{"compound": "VCu5", "space_group": "P2/m", "method": "vdW-DF-C09", "calculated band-gap energy [eV]": 0.0}
{"compound": "TeO2 (010) surface", "space_group": "Fdd2", "system": "7.9 Å film", "method": "HSEsol+SOC", "VBM depth below vacuum [eV]": 7.2}
{"compound": "CaIn2Zn4", "space_group": "I4/mmm", "method": "GGA-PBEsol", "remark": "doubtful", "electronic DOS in a window of about ±0.4 eV centered on the Fermi energy [states/eV per atom]": 0.366}
{"compound": "NiMn2O8", "space_group": "P-3", "system": "sheet, 2 layers", "method": "r²SCAN+rVV10", "electron affinity [eV]": 7.1}
{"compound": "KGeH3", "space_group": "Pmn21", "system": "neutral Ge vacancy, 40-atom cell, from the pure elements", "method": "mBEEF", "remark": "doubtful: it includes the strain energy of another functional's geometry", "formation energy E_f [eV]": 1.0}
{"compound": "SnGeSi4", "space_group": "I-4m2", "method": "r²SCAN", "direction-averaged hole mass mh (harmonic mean) [mₑ]": 0.164}
{"compound": "AlCuNi (010) surface", "space_group": "Cmcm", "system": "5.9 Å film", "method": "r²SCAN", "remark": "doubtful", "electronic DOS in a window of about ±0.2 eV centered on the Fermi energy [states/eV per atom]": 0.467}
{"compound": "TiHf3Se8", "system": "sheet", "method": "HSE", "electron affinity [eV]": 5.1}
{"compound": "CuC4NH3I", "space_group": "P-1", "system": "gold incorporated on the copper sublattice, 1 in 4", "method": "r²SCAN+D3(BJ)", "a [Å]": 4.332, "unit-cell parameter b [Å]": 7.448, "unit-cell edge length c [Å]": 8.992, "mean dopant–nearest-neighbour distance [Å]": 2.109, "lattice volume change on a per-atom basis [%]": 2.776}
{"compound": "Na2SrThTe4", "space_group": "P2/m", "method": "GGA-PBEsol", "calculated largest energy gap near the Fermi level [eV]": 1.302, "calculated energy gap between occupied and unoccupied states [eV]": 1.302}
{"compound": "Hf6C5", "space_group": "R-3m", "system": "neutral vacancy on the carbon sublattice (5-fold site), 33-atom cell, C-rich", "method": "HSE", "remark": "doubtful: it includes the strain energy of another functional's geometry", "formation energy E_f [eV]": 0.3}
{"compound": "SnAg2Pd3", "space_group": "Cmmm", "method": "PET-OMat-S (machine-learned potential)", "remark": "without LO-TO splitting", "highest-frequency Γ mode without LO–TO splitting [1/cm]": 178}
{"compound": "Ti5Te4", "space_group": "I4/m", "system": "(101) surface, 3.4 Å film", "method": "vdW-DF3-opt1", "workfunction [eV]": 4.5}
{"compound": "MgLiLa3Sr", "space_group": "I4/mmm", "method": "mBEEF", "remark": "doubtful: it includes the strain energy of another functional's geometry", "SrLa3Mg2–SrLa3Li2 mixing energy (P4/mmm endmembers as reference) [meV atom⁻¹]": 4.708}
{"compound": "Al2Co2Ti (100) surface", "space_group": "I4mm", "system": "11.2 Å film", "method": "r²SCAN", "calculated band-gap energy [eV]": 0.0}
{"compound": "WNiO4 (110) surface", "space_group": "P2/c", "system": "10.6 Å film", "method": "r²SCAN", "remark": "not the ground state", "specific surface energy [J/m²]": 1.0}